Calculated properties

Compound  Symmetry  Theory  Result
Cl₆KPuSr  P-31c  r2SCAN+U  abs(m_spin) on Pu (SOC) 4.56 μB; total spin magnetic moment with spin-orbit coupling 4.86 μB per formula unit
Al₂SiSr₂  C2/m  r²SCAN  number of electrons in occupied 3p states per Al atom 2.7; barycentre of the filled part of the Al 3p band referenced to the Fermi energy -2.15 eV; number of electrons in occupied 3p states per Si atom 3.5; barycentre of the filled part of the Si 3p band referenced to the Fermi energy -2.73 eV
CrCsP₂SSe₆  C2  r2SCAN+rVV10  EFG Vzz (Cs) 6.98 ×10²¹ V/m²; (Vxx − Vyy)/Vzz at the Cs site 0.57; Cs quadrupolar coupling magnitude 0.579 MHz; highest zero-field quadrupole resonance frequency of the Cs nuclei 0.120 MHz; EFG Vzz (Cr) -0.52 ×10²¹ V/m²; (Vxx − Vyy)/Vzz at the Cr site 0.05
MoRh6Zn  P4/mmm  r²SCAN  Mo 4d partial density of states at the Fermi level per eV per Mo atom 0.69; Rh 4d partial density of states at the Fermi level per eV per Rh atom 0.87; Zn 3d partial density of states at the Fermi level per eV per Zn atom 0.041
AgMnNpS₄  Imma  r²SCAN  cell volume per atom 22 Å³/atom
C6H12N2O5  C2/c  r2SCAN with spin–orbit coupling  spin-orbit-induced spin splitting in the valence band 0.00 meV; linear spin-splitting coefficient for holes 0.00 eV Å; spin-splitting energy ΔE (CB) 0.00 meV; conduction-band spin-splitting coefficient α 0.00 eV Å
AlAu₃Sn₄Sr₂  P-4m2  r²SCAN  interband ε2 averaged over 800–2500 nm 19
Al2PuAmO6  I-42m  r2SCAN+U  number of electrons in occupied 3p states per Al atom 0.6; barycentre of the filled part of the Al 3p band referenced to the Fermi energy -6.31 eV; number of electrons in occupied 6d states per Pu atom 1.2; barycentre of the filled part of the Pu 6d band referenced to the Fermi energy -5.17 eV; number of electrons in occupied 5f states per Pu atom 5.2; barycentre of the filled part of the Pu 5f band referenced to the Fermi energy -1.25 eV
FeBr2Cl  Imm2  r2SCAN+U+rVV10  hole effective mass along [100] 1.5 m₀; effective hole mass parallel to b 2.3 m₀; c-axis hole effective mass 16 m₀
difluorobenzene (C₆H₄F₂)  P2₁/c  r2SCAN+rVV10  effective mass of holes at 13° to the ab-plane normal 3.6 m₀; hole eff. mass (13° from a) 8.7 m₀; effective hole mass parallel to b 10 m₀
In₂Pd₅Ti  I4/mmm  r²SCAN  elastic tensor component C11 212 GPa; elastic tensor component C12 123 GPa; elastic tensor component C13 138 GPa; elastic tensor component C33 202 GPa; elastic tensor component C44 83.6 GPa; elastic tensor component C66 75.1 GPa
Cu₃Te₂  P-42₁m  r²SCAN  number of electrons in occupied 3d states per Cu atom 9.8; barycentre of the filled part of the Cu 3d band referenced to the Fermi energy -2.81 eV; number of electrons in occupied 5s states per Te atom 1.8; barycentre of the filled part of the Te 5s band referenced to the Fermi energy -11.88 eV; number of electrons in occupied 5p states per Te atom 4.7; barycentre of the filled part of the Te 5p band referenced to the Fermi energy -3.56 eV
SbSe₆Ti₂  C2/m  r2SCAN+rVV10  reflection dip wavelength λ_dip 510 nm; reflectivity at the dip wavelength 27 %
C₁₄H₁₀ClNO₂  Cc  r2SCAN+rVV10  distance to the convex hull 254 meV per atom; cohesive energy per atom 5.26 eV atom⁻¹; crystal density 1.47 g/cm^3
Y2Cu2O5  Pnma  r²SCAN  bulk/shear modulus ratio 2.25; longitudinal sound velocity 6.03 km/s; shear-wave speed cs 3.19 km/s; average elastic wave velocity vm 3.56 km/s; Debye characteristic temperature 443 K; κL,min 1.2 W m-1 K-1
AgCeO₅V  C2/c  r²SCAN  EFG Vzz (Ag) -11.3 ×10²¹ V/m²; (Vxx − Vyy)/Vzz at the Ag site 0.58; EFG Vzz (Ce) -11.3 ×10²¹ V/m²; (Vxx − Vyy)/Vzz at the Ce site 0.53; EFG Vzz (V) -0.93 ×10²¹ V/m²; (Vxx − Vyy)/Vzz at the V site 0.53